| Compound | Case | Method | Remark | net Mo atom uptake per ALD cycle at 100 °C [atoms/nm²] | net Mo atom uptake per ALD cycle at 200 °C [atoms/nm²] |
|---|---|---|---|---|---|
| thermal ALD cycle MoCl$_{4}$/purge/O$_{2}$/purge/H$_{2}$/purge for Mo growth on Mo(111) | doses: 10 Pa for 2 s then 100 Pa for 10 s then 100 Pa for 10 s, with 5 s purges | a mean-field microkinetic model on RPBE//rev-vdW-DF2 (worse than guessing on published processes) | this model missed its lab check; saturation is unsure, as dense layers rebuild the surface; no growth of Mo, with solid Mo4O11 favoured; that may be false, as this functional puts deposition too far uphill | 0.00 | 0.00 |